Computed values

Zn4SeS3 (space group P-43m), temperature: 300; HSE; BTE-calculated κ_latt in the direction of easiest heat flow at 300 K (DFT-HSE06): 20.14 W m⁻¹ K⁻¹; isotropic average of κl at 300 K in the absence of isotopic disorder (HSE06 Boltzmann transport calculation): 21.31 W m⁻¹ K⁻¹; four-phonon scattering fraction for heat-carrying phonons at 300 K (BTE, HSE06): 13.3 %; phonon mean free path at 50% cumulative lattice thermal conductivity at 300 K (BTE, HSE06): 245.5 nm; phonon thermal conductivity along a at 300 K from the BTE with HSE06 force constants: 20.14 W m⁻¹ K⁻¹; phononic thermal conductivity κph parallel to the crystallographic b axis at 300 K from the BTE at the HSE06 level: 20.14 W m⁻¹ K⁻¹